Simulation summary

Compound  Symmetry  Case  Functional  Remark  Result  experiment
Bi2 Mg10 Te7  No. 4  -  r²SCAN+rVV10  -  theoretical band gap 1.9 eV  -
Ba4MnTi3(BO3)8  R-3c  -  r²SCAN+rVV10  -  crystallographic density Dx 4.29 g/cm³; formation energy with respect to competing phases 21 meV/atom; cohesive energy (E_coh) 6.63 eV atom⁻¹  -
CuInAlTe4  C2221  -  r²SCAN+rVV10  -  crystallographic density Dx 5.39 g/cm³; formation energy with respect to competing phases 22 meV/atom; cohesive energy (E_coh) 3.29 eV atom⁻¹  -
Co2IBr3  P2221  -  r²SCAN+U  -  site magnetic moment (max.) 2.60 μ_B; magnetisation μ0M 0.00 T; FM stabilisation energy against the most favourable competing order -25 meV per magnetic atom  -
Ag3 Sc2  No. 139  -  DFT-r2SCAN  -  crystallographic density Dx 7.17 g/cm³; cohesive energy (E_coh) 3.59 eV atom⁻¹; DOS at the Fermi level 0.622 per eV per atom  -
beta-MnO2  -  -  r²SCAN+U  -  crystallographic density Dx 5.21 g/cm³; formation energy with respect to competing phases -71 meV/atom  density = 5 g/cm³ (pyrolusite, specific gravity)
In1 O3 W1  No. 12  -  DFT-r2SCAN  -  total magnetic moment per atom 0.0 μB per atom  -
Fe1 O5 Pd1 Sb1  No. 4  -  r²SCAN+U+rVV10  -  site magnetic moment (max.) 3.98 μ_B; magnetisation μ0M 0.00 T; FM stabilisation energy against the most favourable competing order -90 meV per magnetic atom  -
Ge1 Ti1  No. 63  -  DFT-r2SCAN  -  ΔEf -0.6 eV atom⁻¹  -
Cr1 Cs10 F1 N15 O5  No. 1  -  r²SCAN+rVV10  -  total magnetic moment per atom 0.0 μB per atom  -
Li1 Mg1 O6 Sb1 Ti1  No. 146  -  r²SCAN+U  -  theoretical band gap 3.8 eV  -
Li3 Nb1 O3  No. 194  -  DFT-r2SCAN  -  total magnetic moment per atom 0.0 μB per atom  -
Cr5 La5 O14  No. 15  -  derived from the RPA on the spins' coupling (on r²SCAN+U's orbitals)  -  RPA energy of the ferromagnetic state relative to the most stable antiparallel order 201 meV per magnetic atom  -
ScTi2Mn  I4/mmm  -  DFT-r2SCAN  -  theoretical band gap 0.0 eV  -
(010) Fe2 Ge1 S8 Zn3 surface  No. 7  -  DFT-r2SCAN  -  surface energy γ 0.3 J m⁻²  -
Ir1 Lu1 O4  No. 14  -  DFT-r2SCAN  -  magnetisation μ0M 0.00 T; FM stabilisation energy against the most favourable competing order -43 meV per magnetic atom  -
Ca2 S4 Sn1  No. 55  -  r²SCAN+rVV10  -  shear modulus of elasticity 34 GPa; Young modulus 87 GPa  -
LiCoBr2F  P-1  -  r²SCAN+U  -  site magnetic moment (max.) 2.58 μ_B; magnetisation μ0M 0.00 T; FM stabilisation energy against the most favourable competing order -3 meV per magnetic atom  -
cubic antiperovskite Ca3PN  -  -  AFQMC on the volume (against r²SCAN)  -  AFQMC volume correction 1.0 %  -
Bi1 Se2  No. 12  -  r²SCAN+rVV10  -  cell volume per atom 28 Å³ per atom  -
Al6 Fe1 Ni4  No. 71  -  DFT-r2SCAN  -  crystallographic density Dx 5.44 g/cm³; formation energy with respect to competing phases 53 meV/atom; cohesive energy (E_coh) 4.62 eV atom⁻¹; DOS at the Fermi level 0.29 per eV per atom  -
Mn1 Sb2 Se5  No. 2  -  r²SCAN+rVV10  the magnetic order is undecided  total magnetic moment per atom 0.4 μB per atom  -
CaH2  Fm-3m  -  DFT-r2SCAN  -  total magnetic moment per atom 0.0 μB per atom  -
Ni3 O5 Si1  No. 11  -  r²SCAN+U  -  site magnetic moment (max.) 1.72 μ_B; magnetisation μ0M 0.13 T; FM stabilisation energy against the most favourable competing order -41 meV per magnetic atom  -
Sn2TaO6  P21/c  -  r²SCAN+rVV10  -  cell volume per atom 12 Å³ per atom  -
Cr1 Mn1 S6 Th2  No. 14  -  a study of an altermagnet's splitting in HSE06 (with r²SCAN's k-mesh correction)  from a coarse k-mesh  average altermagnetic spin splitting (HSE06) 0.059 eV  -
Cu2ZnO3  I-4m2  -  r²SCAN+U  not an altermagnet  transport spin polarization for the optimal current direction 0.00 %; maximum altermagnetic spin splitting 0.00 eV; avg. altermagnetic splitting ΔE_avg 0.000 eV  -
Be1 Na2 O2  No. 14  -  DFT-HSE06  -  theoretical band gap 4.5 eV  -
Cu1 K1 Mn1 S2  No. 119  -  DFT-r2SCAN  -  site magnetic moment (max.) 3.95 μ_B; magnetisation μ0M 0.00 T; FM stabilisation energy against the most favourable competing order -163 meV per magnetic atom  -
Bi3 Sc3 Si4  No. 123  -  r²SCAN+rVV10  the magnetic order is undecided  site magnetic moment (max.) 0.38 μ_B; magnetisation μ0M 0.00 T; absolute spin polarisation at the Fermi level 0.00 %; FM stabilisation energy against the most favourable competing order 0.0 meV per magnetic atom  -
Cu1 O3 Ru1  No. 1  -  DFT-r2SCAN  -  crystallographic density Dx 6.88 g/cm³; formation energy with respect to competing phases 45 meV/atom; cohesive energy (E_coh) 4.72 eV atom⁻¹; DOS at the Fermi level 0.24 per eV per atom  -
BaMnO3  P-6m2  (10-11) surface  DFT-r2SCAN  -  surface energy γ 1.0 J m⁻²  -